{"formula": "monoclinic HfO2", "sg": "P21/c", "case": "(Si_Hf + N_i) complex, charge +2, spin 1/2, about C1 symmetry, nucleus: O with 1 Si at 1.64 Å and 2 Hf at 2.08 to 2.15 Å, 2.68 Å from the atom with the most spin", "xc": "r2SCAN on HSE06 geometries", "¹⁷O quadrupolar coupling constant CQ [MHz]": -3.13, "Voronoi spin population of the atom [electrons]": 0.014}